Computed values

* amorphous InGaZnO₄ with a low mass density of 5.24 g cm⁻³, Zn atom (bonded to 4 O; 3.41 Å from the defect) at an O vacancy (charge +2; the missing O was bonded to 1 In, 1 Ga and 1 Zn; nearest metals In at 1.8 Å, Zn at 2.1 Å, Ga at 2.5 Å, Zn at 2.8 Å and Zn at 3.1 Å): HSE06 on r²SCAN geometries (remark: such values missed their lab check; a learned potential made the glass; includes a lasting rearrangement of the glass) quadrupole coupling C_Q of ⁶⁷Zn 41.2 MHz